rev-vdW-DF2//r2SCAN+rVV10 run on F-covered monoclinic HfO2(-111), 18.3 F atoms/nm², reaction Hf* + F* + H(Me2amd)(g) → Hf(Me2amd)* + HF(g) (Me2amd = N,N'-dimethylacetamidinate) at a top Hf atom (originally bonded to already come out onto the surface, 6.3 Å from its site, and has 6 F), 1.31 nm² cell of a rebuilt version of the surface (remark: not checked against measurements; the surface has many rebuilt forms, and lower ones may exist; the surface is metastable, as it has a lower form) finished: reaction energy of the ligand's uptake = 0.18 eV
r2SCAN+rVV10 run on one titanium atom on free-standing monolayer 1H-MoTe2 with oxygen in place of one tellurium of the upper face, deposited from above, final relaxed position, 63 atoms in the periodic sheet finished: top filled electronic level, measured from the vacuum level on the side where the atom sits = -4.79 eV, E_LUMO vs. vacuum level on the side with the atom = -4.39 eV
HSE06 hybrid DFT run on interstitial H near the interface of Al2O3 on As-terminated In0.5Ga0.5As(001), Al2O3/In0.5Ga0.5As(001) interface 2, lower As-terminated In0.5Ga0.5As face, 1.2 Å away on the In0.5Ga0.5As side, coordinated by 1 As (q = +1) or 1 As (q = -1) (remark: one site in one model; shallow levels aren't counted) finished: stable charge from the valence band maximum to the conduction band minimum of In0.5Ga0.5As = 1 e
PBEsol ΔSCF on HSE06 geometries run on GaN with SiO2 films on its polar faces, N atom (bonded to 4 Ga at 1.91 to 2.08 Å; 2.3 Å from the defect's centre; 3.3 Å into the GaN from the interface at the N face (000-1) of GaN) at interstitial H (charge -1; 2.0 Å into the GaN from the interface at the N face (000-1) of GaN) in a stack (remark: atoms' shifts narrowly missed their lab check; one small model of the interface) finished: N 1s XPS chemical shift relative to the average binding energy inside defect-free GaN = -0.65 eV, N 1s ΔBE (initial-state part, ref. mean BE inside GaN without the defect) = -0.56 eV, contribution of final-state effects to the nitrogen 1s XPS peak shift from the mean position inside the GaN without the defect = -0.09 eV
LAK on r2SCAN geometries run on amorphous InGaZnO4, O atom (bonded to 2 In and 1 Zn; 3.68 Å from the defect) at an O vacancy (charge 0; the missing O was bonded to 3 In; nearest metals In at 1.7 Å, In at 1.8 Å, In at 2.1 Å, Zn at 3.1 Å and In at 3.2 Å) (remark: such values missed their lab check; a learned potential made the glass) finished: ¹⁷O NMR quadrupolar coupling parameter C_Q = 3.18 MHz
HSE06 hybrid DFT run on 3C-silicon carbide, interstitial Ti (Ti_i), at the lowest point of the migration energy curve (remark: not checked against measurements) finished: Ω_rel for q = +4 with E_F at the valence-band maximum = 16.3 Å^3, relaxation volume of the defect with charge +4, electron chemical potential at the CBM = 14.7 Å^3
HISS run on interstitial H near the interface of amorphous HfO2 on amorphous InGa3Zn2O8, 0.9 Å into the amorphous InGa3Zn2O8 from interface 1, bonded to 1 O at charge +1, bonded to 1 O at charge -1 (remark: one site in one model; includes a wider rearrangement of the stack; the H stays a proton, with its electrons on the stack's own atoms; the same calculation in HSE06 missed its lab check) finished: effective U for charge state 0 = -2.47 eV
ωB97M-V//ωB97X-D3(BJ) run on gaseous NbO(OH)2, name: dihydroxooxoniobium (remark: not checked against measurements) finished: IE_v = 7.99 eV, adiabatic ionisation energy = 7.66 eV, VEA = 0.79 eV, EA (adiabatic) = 0.96 eV, VDE of the anion = 1.06 eV
scalar-relativistic MP2 run on isolated neutral V–Tl atom pair, most stable electronic state found within the spin-unrestricted approach (remark: unlike r2SCAN's) finished: net number of unpaired electrons at 1.1 Å = 2, net number of unpaired electrons at 1.4 Å = 6, net number of unpaired electrons at 1.5 Å = 6, net number of unpaired electrons at 1.6 Å = 6, net number of unpaired electrons at 2.2 Å = 4, net number of unpaired electrons at 2.4 Å = 4
r2SCAN meta-GGA run on Σ55 (9-52)[11-2] symmetric tilt grain boundary in bcc Nb finished: r_max of interstitial sites (site centre to nearest nucleus) = 2.10 Å
optB88-vdW//rev-vdW-DF2 run on adlayer of P atoms on Mo/Si-terminated t-MoSi2(110), cell cross-section 1.25 nm^2 (remark: not checked against measurements) finished: adsorbate formation energy averaged over the layer, 0.8 nm⁻², with chemical potentials set by PH3(g) and H2(g) = -1.68 eV, adsorbate formation energy averaged over the layer, 2.4 nm⁻², with chemical potentials set by PH3(g) and H2(g) = -1.53 eV, adsorbate formation energy averaged over the layer, 5.6 nm⁻², with chemical potentials set by PH3(g) and H2(g) = -1.26 eV, adsorbate formation energy averaged over the layer, 8.0 nm⁻², with chemical potentials set by PH3(g) and H2(g) = -0.97 eV, adsorbate formation energy averaged over the layer, 11.2 nm⁻², with chemical potentials set by PH3(g) and H2(g) = -0.76 eV, adsorbate formation energy averaged over the layer, 13.6 nm⁻², with chemical potentials set by PH3(g) and H2(g) = -0.59 eV
HSE06 on r2SCAN geometries run on amorphous In2O3 (a-In2O3), O atom (bonded to 3 In; 3.16 Å from the defect) at an O vacancy holding two H (charge +2; as one H on metal and a hydroxyl; the missing O was bonded to 4 In; nearest metals In at 2.0 Å, In at 2.1 Å, In at 2.7 Å, In at 2.8 Å and In at 3.8 Å) (remark: such values missed their lab check; a learned potential made the glass) finished: ¹⁷O NMR quadrupolar coupling parameter C_Q = 6.09 MHz
r2SCAN+rVV10//rev-vdW-DF2 run on CCN* → C2* + N* on Al/Ni-terminated NiAl(110) (remark: the same calculation in rev-vdW-DF2 missed its lab check) finished: E_a from the adsorbed reactant = 1.76 eV
CCSD(T)//ωB97X-D3(BJ) run on gas-phase EI fragmentation SnBrI2 + e⁻ → [SnBrI]⁺ + I + 2e⁻ (remark: not checked against measurements) finished: 0 K thermochemical threshold energy = 9.95 eV
DFT (PBEsol) run on Al on Ti's site in a stack of amorphous SiO2 between TiN(001) electrodes with 1.7 more O per nm², electrode surface layer at interface 1, local coordination 5×N, areal concentration 8.6×10¹³ cm⁻² (remark: one site in one model; not checked against measurements) finished: defect formation energy with E_F at the electrode's Fermi level, referenced to bulk fcc Al and hcp Ti = 1.95 eV
PBEsol with spin–orbit coupling + Landauer transport run on Al_Ir at the asymmetric Σ75 (3 -4 0)/(2 -11 10) GB (θ = 52.2°) in CsCl-structured IrAl, most stable configuration found, antisite areal density 1.49 nm⁻² (remark: the same calculation in r2SCAN missed its lab check on pure metals' clean boundaries; includes any change in the boundary's own structure; may not be converged) finished: solute contribution to the specific grain boundary resistance = -1 fΩ m²
PBEsol ΔSCF on r2SCAN+rVV10 geometries run on 0.25 ML O(fcc)/Ir(111)-(2×2), O atom (bonded to C) of intact adsorbed COS, areal coverage of 0.98 per square nanometer (remark: its lab check passed, but had no case like this; at best metastable, as a reacted form is lower) finished: O 1s core-electron binding energy (CEBE) from E_F on a scale anchored to one measured line = 530.31 eV
LAK on r2SCAN geometries run on amorphous gallium zinc oxide with an atomic Ga:Zn ratio of 1:1, Ga atom (bonded to 4 O; 3.77 Å from the defect) at an O vacancy holding two H (charge 0; as two H on metals; the missing O was bonded to 2 Ga and 2 Zn; nearest metals Ga at 1.9 Å, Zn at 2.3 Å, Zn at 2.7 Å, Zn at 3.0 Å and Ga at 3.0 Å) (remark: such values missed their lab check; a learned potential made the glass) finished: ⁷¹Ga quadrupolar coupling constant C_Q = 14.0 MHz
HSE06-D3(BJ)//r2SCAN+rVV10 run on H-terminated Si(111) (one H per surface Si atom), etch step (*Si)3Si• + ClF3(g) → (*Si)3SiF + ClF2(g) (the dangling bond taking F from ClF3), supercell cross-section 1.15 nm² (remark: its k-points omit Γ, so the gap may be too wide) finished: calculated E_g of the thin slab before reaction, surface states included = 1.49 eV, vacuum-aligned HOMO level of the starting slab = -5.30 eV, lowest unoccupied orbital energy of the initial slab on the absolute vacuum scale = -3.80 eV
HSE06 + Boltzmann transport with a constant mean free path run on Lu5Si3 (No. 193), crystal structure from r2SCAN (remark: the same calculation in r2SCAN missed its lab check) finished: ordinary R_H at 295 K (H ∥ a, low-field limit, negative if electron-like) = -5.73 ×10⁻¹⁰ m³/C, normal Hall coefficient at 295 K in a weak magnetic field parallel to c (negative for n-type conduction) = -26.1 ×10⁻¹⁰ m³/C, direction-averaged initial slope dρ_H/dB of the ordinary Hall resistivity at 295 K (negative if electron-like) = -12.5 ×10⁻¹⁰ m³/C
rev-vdW-DF2 run on CHOH(ads) → HCO(ads) + H(ads) on Si-terminated RhSi(011) (MnP type, axes b < a < c) (remark: this method missed its lab check) finished: E_a from the adsorbed reactant = 0.46 eV
r2SCAN+rVV10//rev-vdW-DF2 run on bond cleavage in NH2* yielding NH* and H* on the Mo/N-terminated (001) facet of β-phase Mo2N (remark: the same calculation in rev-vdW-DF2 missed its lab check) finished: E_a from the adsorbed reactant = 1.23 eV
B2GP-PLYP-D3(BJ)//ωB97X-D3(BJ) run on reaction HfCl(OH)(g) + e⁻ → HfCl⁺(g) + OH(g) + 2e⁻ (remark: not checked against measurements; the spin-orbit correction may lower a closed shell slightly too much) finished: 0 K thermochemical threshold energy = 12.81 eV
scalar-relativistic CCSD(T) run on isolated neutral Cd–Tl atom pair, lowest-energy state found, with respect to the isolated atoms (remark: not checked against measurements) finished: interatomic potential at 0.9 Å = 521.1 eV, interatomic potential at 1 Å = 333.8 eV, interatomic potential at 1.1 Å = 218.2 eV
r2SCAN-D4//ωB97X-D3(BJ) run on gaseous TaH2⁺, triplet, cation of: tantalum dihydride (remark: the singlet is spin-contaminated, so the true gap is probably about twice this) finished: ΔE(triplet → singlet) excluding zero-point energy = 0.20 eV
r2SCAN-D4//ωB97X-D3(BJ) run on AlCl3 + HCOOH → Al(HCOO)Cl2 + HCl (gas-phase protonolysis) (remark: the same calculation in ωB97M-V missed its lab check on activation energies) finished: enthalpy of the singlet transition state relative to the separated reactants at 298 K = -31.4 kJ/mol
scalar-relativistic MP2 run on isolated neutral B–N atom pair, lowest electronic state found, head-on collision, vs. center-of-mass energy (remark: not checked against measurements) finished: minimum interatomic separation R_min in a collision at 3000 eV = 0.0970 Å
r2SCAN-D4//ωB97X-D3(BJ) run on gas-phase ion-pair formation e⁻ + AsH2(SMe) → AsH2⁺ + SMe⁻ + e⁻ (remark: not checked against measurements) finished: 0 K thermochemical threshold energy = 10.33 eV
transition-state theory on HSE06-D3(BJ)//r2SCAN+rVV10 run on amorphous SiO2 with 4.1 OH per nm², HfCl4 adsorbed on a full inhibitor layer of trimethoxy(propyl)silane (bound by Si(nPr)(OMe)3 + H* → SiC5H13O2* + CH4O; 2.8 per nm²), less one molecule per cell,, 1.45 nm² cell (remark: not checked against measurements; one patch of a glass that a learned potential made; the slab has a lower form; with estimated vibrations) finished: Arrhenius activation energy E_a,des for desorption of the intact molecule, T = 250 °C = 1.37 eV, base-10 logarithm of the rate constant for desorption of the intact molecule in s⁻¹ at 150 °C = 1.3, base-10 logarithm of the rate constant for desorption of the intact molecule in s⁻¹ at 250 °C = 4.4, base-10 logarithm of the rate constant for desorption of the intact molecule in s⁻¹ at 350 °C = 6.5
r2SCAN+rVV10 run on hydrogen-free a-SiOC containing 9 at.% carbon (Si42C10O64 cell), one CO molecule, at one cell's bottleneck, in a ring of 10 Si, 1 C and 9 O atoms, centred 2.35 Å from the nearest atom of the undisturbed glass, closest contact C to O 2.55 Å, at the transition state (remark: the glass is a bond-switching model; for the intact gas, which may also react with the glass) finished: highest harmonic vibrational wavenumber of the guest in the rigid glass = 2150 cm^-1, 2nd highest guest harmonic frequency in the frozen-host approximation = 280 cm^-1, rigid-host harmonic frequency ω of guest mode 3 (in descending order of frequency) = 270 cm^-1, guest harm. vib. freq. (4th highest, glass fixed) = 170 cm^-1, guest harm. vib. freq. (5th highest, glass fixed) = 110 cm^-1
r2SCAN-D4/SMD//B3LYP-D4 with 12 explicit outer waters run on aqueous ligand substitution [Ta(C6H4O2)(OH)3(H2O)] + C6H6O2 → [Ta(C6H4O2)2(OH)(H2O)2] + H2O, ligand, in any protonation state: catecholate (remark: not checked against measurements, and ωB97M-V/SMD's mean absolute error on binding constants is 1.8 log units) finished: log K value for the reaction at 25 °C = 2.2
r2SCAN+rVV10 run on NH adsorbed on the hydroxylated anatase TiO2 (001) surface (4.7 terminal OH nm⁻²), adsorbed without dissociation, 0.78/nm² (remark: the real surface's reconstruction is left out; at best metastable, as a reacted form is lower in r2SCAN+rVV10) finished: E_def(surface) = 1.94 eV, adsorbate preparation energy = 0.01 eV, interaction energy of the deformed adsorbate and surface = -3.57 eV, E_ads,nl (nonlocal dispersion part of the adsorption energy) = -0.11 eV, ZPE change on adsorption = 0.24 eV, harmonic wavenumber of the highest-frequency adsorbate mode = 3465 cm^-1